DFT results

1. MgNiRuO4 [Imma]: r2SCAN+U E_f -1.73 eV per atom
2. Cu₂VO₃ [No. 12]: r2SCAN+U E_f -1.48 eV per atom
3. PdScAlTe5 [P3m1], no spin: r2SCAN+rVV10 E_f -0.71 eV per atom
4. YCu₃Ge₂ [No. 164]: r²SCAN E_f -0.38 eV per atom
5. BiHfTaO₆ [No. 33]: HSE E_f -2.69 eV per atom
6. CdGaAlSnP₄ [No. 82]: r²SCAN E_f -0.39 eV per atom
7. Mn₃Ni₁₄Be₈Si₃ [No. 129]: r²SCAN E_f -0.45 eV per atom
8. CuPtSe₂ [No. 12]: r2SCAN+rVV10 E_f -0.17 eV per atom
9. HgBeSe2 [I-42d]: r2SCAN+rVV10 E_f -0.57 eV per atom
10. CoRu₃ [No. 194]: r²SCAN E_f 0.13 eV per atom
11. dititanium monoxide [No. 136]: r²SCAN E_f -1.93 eV per atom
12. ZrGe₃ [No. 63]: r²SCAN E_f -0.31 eV per atom
13. Sr₃MoTe₅ [No. 38]: r²SCAN E_f -1.15 eV per atom
14. CuAuSe [No. 15]: r2SCAN+rVV10 E_f -0.11 eV per atom
15. Na₂MoTcO₆ [No. 225]: r2SCAN+U E_f -1.98 eV per atom
16. Co₂NBr [No. 5]: r2SCAN+rVV10 E_f 0.01 eV per atom
17. Sr₃PtTe₄ [No. 2]: r²SCAN E_f -1.35 eV per atom
18. Sr2TiO3 [Immm]: r²SCAN E_f -2.93 eV per atom
19. Mg₂TaN₃ [No. 71]: B3LYP E_f -1.22 eV per atom
20. NbPdS₃ [No. 51]: r2SCAN+rVV10 E_f -0.90 eV per atom
21. AgVNO5 [C2/m]: r2SCAN+U+rVV10 E_f -1.15 eV per atom
22. Mg₂HfV [No. 129]: r²SCAN E_f 0.01 eV per atom
23. Lu₂MnO₄ [No. 66]: r2SCAN+U E_f -3.13 eV per atom
24. Zn2SiO4 [I-42d]: HSE E_f -2.15 eV per atom [lab value: Zn2SiO4 (R-3): formation enthalpy = -1636.7 kJ/mol (298 K)]
25. Y₂IrSe₅ [No. 166]: r2SCAN+rVV10 E_f -1.33 eV per atom
26. In₇Ge₃ [No. 10]: r²SCAN E_f 0.02 eV per atom
27. HfW2O6 [Pnnm]: r²SCAN E_f -2.59 eV per atom
28. tetragonal MnV₂O₄ [No. 88]: r2SCAN+U E_f -2.42 eV per atom
29. SrTiNb2N5 [Cmcm]: r²SCAN E_f -1.34 eV per atom
30. Fe₃Co [No. 123]: r²SCAN E_f -0.12 eV per atom
31. Cu₂NiWO₅ [No. 2]: r2SCAN+U E_f -1.39 eV per atom
32. CsBaBi [P4/nmm]: r2SCAN+rVV10 E_f -0.89 eV per atom